Within LC-ωPBE-D3(BJ)/SMD//B3LYP-D4 with no outer waters and a literature proton hydration energy, the reaction [TeOF(OH)4]⁻(aq) ⇌ [TeO2F(OH)3]²⁻(aq) + H⁺(aq) (remark: the same calculation in ωB97M-V/SMD missed its lab check; the method's mean absolute error on like measurements is 4.1 log units) is found to have a pKa (25 °C) of 16.0.